Simulation summary

Task: estimate the PBE result for Nb substituting for Ta in Ta2Si (space group Ibam) (under -1% of biaxial strain in the (100) plane, 25% Nb).
Answer: DOS near EF (about ±0.4 eV) 0.604 states/eV per atom

Task: estimate the PBEsol result for a neutral B monovacancy (VB) (next to 2 C) in rhombohedral B₁₃C₂ (30-atom supercell).
Answer: DOS near EF (about ±0.4 eV) 0.138 states/eV per atom

Q: What does PBE+D3(BJ) give for a Cd substitutional on Zn (CdZn) in tantalum zinc sulfide Ta₂ZnS₄ (space group P3̄m1, #164) (1-in-4 replacement)?
A: The DOS near EF (about ±0.4 eV) is 0.265 states/eV per atom.

Q: What does PBE+D3(BJ) give for TaNbSe2Te2 (space group P-6m2) (remark: doubtful)?
A: The DOS near EF (about ±0.4 eV) is 0.796 states/eV per atom.

Q: What does PBEsol give for As substituting for Se in RbCeOSe (space group Pmm2) (under +1.2% of biaxial strain in the (001) plane (on the ordered crystal's own axes), 12.5% As) (remark: doubtful)?
A: The DOS near EF (about ±0.4 eV) is 1.132 states/eV per atom and the spin polarization near the Fermi level is 87.37 %.

Task: estimate the r2SCAN result for a neutral H interstitial in AgAl (space group Pmmn) (under -1.2% of biaxial strain in the (010) plane, 32-atom cell).
Answer: DOS near EF (about ±0.4 eV) 0.252 states/eV per atom

Task: estimate the PW91 result for the hafnium niobium carbide Hf₃Nb₃C₅ (space group Cm, #8).
Answer: DOS near EF (about ±0.4 eV) 0.297 states/eV per atom

Task: estimate the PW91 result for C substituting for N (next to 3 Hf and 3 Zr) in HfZrTiN3 (space group P3m1) (1 in 12).
Answer: DOS near EF (about ±0.4 eV) 0.346 states/eV per atom

Task: estimate the r2SCAN result for the niobium germanide NbGe₂ (space group P3₂12, #153) (remark: doubtful: the average over energy may be far from the value at the Fermi level itself, and can even change the other way).
Answer: DOS near EF (about ±0.4 eV) 0.341 states/eV per atom

Q: What does AM05 give for Fe₂Co₂PtNi₇ intermetallic (space group Pmm2, #25)?
A: The DOS near EF (about ±0.4 eV) is 1.032 states/eV per atom, the spin polarization near the Fermi level is -54.17 % and the largest atomic spin magnetic moment is 2.844 Bohr magnetons.

Q: What does vdW-DF2 give for a neutral Mo monovacancy (VMo) (site 3 of 3) in niobium molybdenum selenide NbMo₃Se₈ (space group Pmm2, #25) (24-atom supercell)?
A: The DOS near EF (about ±0.4 eV) is 0.655 states/eV per atom.

Task: estimate the revPBE result for a Pb substitutional on Zr (PbZr) in NiAs-type ZrTe (1-in-18 replacement).
Answer: DOS near EF (about ±0.4 eV) 0.485 states/eV per atom

Q: What does PBEsol give for a vanadium substitutional on Ti in C1 N1 Ti2 (space group R3̄m, #166) (1-in-14 replacement)?
A: The DOS near EF (about ±0.4 eV) is 0.331 states/eV per atom.

Task: estimate the LDA result for Ca3Au3PSb2 (space group P-6).
Answer: DOS near EF (about ±0.4 eV) 0.124 states/eV per atom

Task: estimate the LDA result for a neutral Se monovacancy (VSe) (next to 3 Ti) in titanium tin selenide TiSnSe₄ (space group P3̄m1, #164) (24-atom supercell).
Answer: DOS near EF (about ±0.4 eV) 0.387 states/eV per atom

Task: estimate the PBE result for a Sb substitutional on Mo (SbMo) in titanium molybdenum nitride TiMoN₂ (space group P6̄m2, #187) (Sb doping level: 11.1%).
Answer: DOS near EF (about ±0.4 eV) 0.352 states/eV per atom

Q: What does r2SCAN give for a neutral Ti monovacancy (VTi) (site 2 of 2) in ordered Zr₀.₂₅Ti₀.₇₅Si₂ (space group Amm2, #38) (36-atom supercell)?
A: The DOS near EF (about ±0.4 eV) is 0.252 states/eV per atom.

Q: What does PBEsol give for Cu2Sb-type MnAlGe (space group P4/nmm, #129)?
A: The DOS near EF (about ±0.4 eV) is 0.551 states/eV per atom, the spin polarization near the Fermi level is -40.47 % and the largest atomic spin magnetic moment is 1.748 Bohr magnetons.
In the lab, it shows an ordered moment of 1.7 μB (Cu2Sb type, for Mn, M(I) site).

Q: What does r2SCAN give for Ge7Si (space group R3)?
A: The DOS near EF (about ±0.4 eV) is 0.138 states/eV per atom.

Task: estimate the AM05 result for O substituting for N (next to 4 Hf and 2 Zr) in Hf3ZrN4 (space group Pm-3m) (1 in 16).
Answer: DOS near EF (about ±0.4 eV) 0.289 states/eV per atom

Q: What does PBE give for the molybdenum sulfide MoS₃ (space group Imma, #74)?
A: The DOS near EF (about ±0.4 eV) is 0.615 states/eV per atom.

Task: estimate the r2SCAN+rVV10 result for an O substitutional on N (ON) (next to 6 Ti) in ordered Zr₀.₄Ti₀.₆N (space group R3̄m, #166) (O doping level: 20%).
Answer: DOS near EF (about ±0.4 eV) 0.440 states/eV per atom

Task: estimate the TPSS result for Sb substituting for Nb in NbC (space group F-43m) (1 in 16).
Answer: DOS near EF (about ±0.4 eV) 0.462 states/eV per atom

Task: estimate the r2SCAN+D3(BJ)-ATM+SOC result for a neutral W vacancy (site 2 of 3) in NbW3S8 (space group Pmm2) (24-atom cell).
Answer: DOS near EF (about ±0.4 eV) 0.509 states/eV per atom